{"formula": "Rb2SnO3", "sg": "Cmc21", "xc": "r²SCAN", "energy separation to the next band at the valence band maximum [eV]": 0.21, "smallest splitting between the lowest and next conduction bands near the conduction band minimum [eV]": 2.79, "minimum splitting between the top two valence bands near the VBM [eV]": 0.08}
{"formula": "tetragonal KMgSb", "sg": "P4/nmm, No. 129", "xc": "r²SCAN+rVV10", "theoretical Kane energy EP of the lowest direct interband transition [eV]": 0.00}
{"formula": "cubic Cs₃LaCl₆", "sg": "Fm3̄m, No. 225", "xc": "r²SCAN+rVV10", "net spin moment [μB per atom]": 0.00}
{"formula": "rhombohedral NH₃F", "sg": "R3̄m, No. 166", "xc": "BSE on r²SCAN", "N K-edge linear dichroism [Mb]": 16.450, "Bethe-Salpeter exciton binding energy Eb of the first N 1s absorption peak [eV]": 5.0}